Calculated properties

When SrGdCoO$_{4}$ (I4mm) is calculated with r2SCAN+U, the mean Bader effective charge Q$_{B}$ of Sr is 1.58 e, the mean Bader effective charge Q$_{B}$ of Gd is 2.13 e, the mean Bader effective charge Q$_{B}$ of Co is 1.52 e and the mean Bader effective charge Q$_{B}$ of O is -1.31 e.